BaPt<sub>2</sub>Ga<sub>2</sub> in P4/nmm, No. 129, (100) surface, 6.7 Å film by r2SCAN -> mean nearest-neighbour (NN) spacing 2.663 Å, film thickness measured between the outermost atomic centers 4.827 Å, shortest interatomic contact 2.474 Å